CuPt-ordered GaP0.5As0.5, at 1 GPa; GGA-PBEsol; directional harmonic mean hole mass ⟨1/mh*⟩⁻¹ 0.147 m₀
C4Br4S3 (P-1), +1.5% biaxial strain in the (010) plane, other dimensions held; HSE06+D3 (remark: doubtful); directional harmonic mean hole mass ⟨1/mh*⟩⁻¹ 3.722 m₀
BaF6Os (R-3m); r²SCAN+D3(BJ)-ATM (remark: doubtful); directional harmonic mean hole mass ⟨1/mh*⟩⁻¹ 7.865 m₀
Bi2GeSb2Te7 (P-3m1); DFT-LDA; directional harmonic mean hole mass ⟨1/mh*⟩⁻¹ 0.112 m₀; modulus of rigidity (Hill average) 29.15 GPa; isotropic Young's modulus in the Voigt–Reuss–Hill (VRH) scheme 71.60 GPa; C11 89.55 GPa; C12 20.03 GPa
Ga5P2AsSb2 (I-4m2); r2SCAN meta-GGA; directional harmonic mean hole mass ⟨1/mh*⟩⁻¹ 0.128 m₀; modulus of rigidity (Hill average) 42.71 GPa; isotropic Young's modulus in the Voigt–Reuss–Hill (VRH) scheme 106.0 GPa; C11 134.3 GPa; C12 22.33 GPa
B2GaLuO6 (R-3), +3% biaxial strain in the (0001) plane; MVS; directional harmonic mean hole mass ⟨1/mh*⟩⁻¹ 2.176 m₀
Lu2Ge2O5 (P-3m1); r2SCAN meta-GGA; directional harmonic mean hole mass ⟨1/mh*⟩⁻¹ 1.552 m₀; optical transition energy (median) 5.341 eV
Ba2Bi2O5 (P21/c), -0.75% uniaxial strain along [010]; r2SCAN meta-GGA; directional harmonic mean hole mass ⟨1/mh*⟩⁻¹ 1.455 m₀; strain energy 0.254 meV atom⁻¹; uniaxial normal stress (compression negative) -0.579 GPa
AlAuCdTe3 (Cm); MVS (remark: doubtful); directional harmonic mean hole mass ⟨1/mh*⟩⁻¹ 0.320 m₀
AlO3Si (P-31m), +0.5% biaxial strain in the (0001) plane; vdW-DF2; directional harmonic mean hole mass ⟨1/mh*⟩⁻¹ 0.942 m₀; strain energy 0.698 meV atom⁻¹; mean in-plane stress σ∥ (positive = tensile) 1.887 GPa
MoSe2 (P-6m2), at 1 GPa; SOGGA11; directional harmonic mean hole mass ⟨1/mh*⟩⁻¹ 1.150 m₀; vs lab value: MoSe2 (phase not stated): hole mass = 0.67 m_e (monolayer, spin-resolved, lighter of two spin-split valence bands)
KLiO4Zn3 (Cm), +1.5% biaxial strain in the (001) plane, other dimensions held; r2SCAN meta-GGA; directional harmonic mean hole mass ⟨1/mh*⟩⁻¹ 1.034 m₀; strain energy 3.183 meV atom⁻¹; mean in-plane stress σ∥ (positive = tensile) 3.030 GPa